{"compound": "Y3GaO6", "space_group": "R3", "method": "DFT-PBEsol", "transverse speed of sound in a polycrystal [km/s]": 3.321, "elastic Debye temperature [K]": 471.7}
{"compound": "ZrPd6Pt2", "space_group": "Immm", "method": "PET-OMat-S (machine-learned potential)", "transverse speed of sound in a polycrystal [km/s]": 2.168, "elastic Debye temperature [K]": 289.0}
{"compound": "GdSc5TeO12", "space_group": "P1", "method": "MACE-MPA-0 (machine-learned potential)", "transverse speed of sound in a polycrystal [km/s]": 3.733, "elastic Debye temperature [K]": 539.0}
{"compound": "K2MgZrS4", "space_group": "P2/m", "method": "DFT-PBEsol", "transverse speed of sound in a polycrystal [km/s]": 3.175, "elastic Debye temperature [K]": 371.8}
{"compound": "La2YTi", "space_group": "Pmmm", "method": "DFT-PBEsol", "transverse speed of sound in a polycrystal [km/s]": 1.863, "elastic Debye temperature [K]": 202.8}
{"compound": "Ir4Pd2In5Ga", "space_group": "I4/mmm", "method": "PET-OMAD-S (machine-learned potential)", "transverse speed of sound in a polycrystal [km/s]": 2.022, "elastic Debye temperature [K]": 266.9}
{"compound": "Cu2B2STe3", "space_group": "C2", "method": "DFT-PBEsol", "transverse speed of sound in a polycrystal [km/s]": 2.764, "elastic Debye temperature [K]": 343.2}
{"compound": "bismuth antimonate", "space_group": "P1", "method": "DFT-PBEsol", "transverse speed of sound in a polycrystal [km/s]": 2.512, "elastic Debye temperature [K]": 348.9}
{"compound": "Y2IrSi", "space_group": "Amm2", "method": "DFT-HSE06", "transverse speed of sound in a polycrystal [km/s]": 2.156, "elastic Debye temperature [K]": 257.4}
{"compound": "ZrTiPdPtSi2", "space_group": "I2_12_12_1", "method": "Hartree-Fock", "transverse speed of sound in a polycrystal [km/s]": 3.320, "elastic Debye temperature [K]": 418.0}
{"compound": "RbKPdBr3Cl", "space_group": "Pm", "method": "DFT-PBEsol", "transverse speed of sound in a polycrystal [km/s]": 1.389, "elastic Debye temperature [K]": 142.6}
{"compound": "Y10PN", "space_group": "P2/m", "method": "PET-MAD-S 1.6 (machine-learned potential)", "transverse speed of sound in a polycrystal [km/s]": 2.274, "elastic Debye temperature [K]": 244.2}